DFT results

1. VTe2 [P63mc]: r²SCAN+D3(BJ) calculated E<sub>g</sub> 0.00 eV
2. Ba<sub>4</sub>N<sub>3</sub>F [Pm-3m]: r²SCAN ρ<sub>calc</sub> 5.655 g cm⁻³, average nearest-neighbour interatomic distance 2.819 Å, lattice constant a 5.638 Å, ⟨d⟩ from the N site to its 6 NNs 2.819 Å
3. ordered Ba<sub>0.5</sub>Sr<sub>0.5</sub>TaO<sub>3</sub> [P4/mmm], +2.4% shear strain between [001] and [110]: r²SCAN electron-phonon resistivity at 300 K 10.0 μΩ-cm
4. Ag<sub>7</sub>P [Fm-3m]: BLYP formation energy from the elements 0.14 eV atom⁻¹
5. WMo<sub>2</sub> [P-1], +3% biaxial strain in the (010) plane: GGA-PBEsol calculated E<sub>g</sub> 0.00 eV
6. AuSiP<sub>2</sub> [P-4m2]: r²SCAN formation energy from the elements -0.12 eV atom⁻¹
7. ordered Mo<sub>0.5</sub>W<sub>1.5</sub>Ta [P4/mmm]: HSE (remark: doubtful: it includes the strain energy of another functional's geometry) formation energy from the elements -0.10 eV atom⁻¹
8. tungsten ditelluride [R3m], +3% biaxial strain in the (0001) plane: DFT-LDA energy difference ΔE with respect to the unstrained lattice 20.73 meV/atom, average of the two in-plane principal stresses (tension taken as positive) 4.470 GPa